Ba4AlSi3 [#38] by DFT (r2SCAN) → modulus of rigidity (G) 20 GPa, E-modulus 48 GPa
SrPd2Al5 [P4mm] by DFT (r2SCAN) → modulus of rigidity (G) 38 GPa, E-modulus 99 GPa
Ta2Nb2C3 [#166] by DFT (r2SCAN) → modulus of rigidity (G) 161 GPa, E-modulus 405 GPa
Sr2Ta2O7 [C2/m] by DFT (r2SCAN) → modulus of rigidity (G) 25 GPa, E-modulus 69 GPa
B1 CaTe by r2SCAN+rVV10 → modulus of rigidity (G) 27 GPa, E-modulus 68 GPa
LiMnN2 [#122] by DFT (r2SCAN) → modulus of rigidity (G) 51 GPa, E-modulus 131 GPa
delafossite AgFeO2 [R-3m] by r2SCAN+U+rVV10 → modulus of rigidity (G) 39 GPa, E-modulus 109 GPa
Ti2V2Ni [#139] by DFT (r2SCAN) → modulus of rigidity (G) 56 GPa, E-modulus 151 GPa